r²SCAN+rVV10 gives a free-standing (111) film of 8 cation layers cut from polar orthorhombic (Pca21) Hf0.5Zr0.5O2 (polar axis c, Hf and Zr in alternate planes, with 1 × (OH⁻ added on the positive face and H⁺ added on the negative face) per 45 Å² cell) (remark: not checked against measurements) an average Bader charge per cation in cation layer 1 from the P+ surface of 2.65 e, an average Bader charge per cation in cation layer 2 from the P+ surface of 2.67 e, an average Bader charge per cation in cation layer 3 from the P+ surface of 2.67 e, an average Bader charge per cation in cation layer 4 from the P+ surface of 2.67 e, an average Bader charge per cation in cation layer 5 from the P+ surface of 2.67 e and an average Bader charge per cation in cation layer 6 from the P+ surface of 2.67 e.
r²SCAN+rVV10 gives the 5-cation-layer unsupported (101) slab of polar Pmn2_1 HfO₂ (indexed on a 3.4 × 5.1 × 3.8 Å cell, bare, faces named by its polarization as cut) (remark: not checked against measurements; the film left that phase as it relaxed, and what it became depends on the search) an average Bader charge per cation in cation layer 1 from the P+ surface of 2.59 e, an average Bader charge per cation in cation layer 2 from the P+ surface of 2.65 e, an average Bader charge per cation in cation layer 3 from the P+ surface of 2.65 e, an average Bader charge per cation in cation layer 4 from the P+ surface of 2.64 e and an average Bader charge per cation in cation layer 5 from the P+ surface of 2.58 e.
r²SCAN+rVV10 gives a slab model of the antipolar orthorhombic Pbca ZrO₂ (010) surface (free-standing, 4 cation layers) (indexed on a 10.1 × 5.3 × 5.1 Å cell, bare) (remark: not checked against measurements) a mean cation q_Bader (cation layer 1 from the surface, two-face average) of 2.59 e and a mean cation q_Bader (cation layer 2 from the surface, two-face average) of 2.68 e.